Na2 Nb1 O4 Ta1 [P-6m2] | r²SCAN | formation enthalpy: -2.47 eV atom⁻¹
Pa3 Rh3 Sb4 [Imm2] | r²SCAN | formation enthalpy: -0.56 eV atom⁻¹
ZnIn22SnO32 [P-42m], wavelength: 555, thickness: 200 | r2SCAN+rVV10, for the best-conducting or the mean polarisation (remark: above a zero of ε1 at 1.55 eV that is too damped to count) | lowest plasmon energy (best-conducting or mean polarization): 16.65 eV
Ni3GeTe2 [P63/mmc], (0001) surface, no spin | r2SCAN+rVV10 | surface formation energy: 0.24 J m⁻²